First-principles data

Al<sub>4</sub>Nb<sub>3</sub>Ti (#6) by PBEsol → formation energy -0.29 eV/atom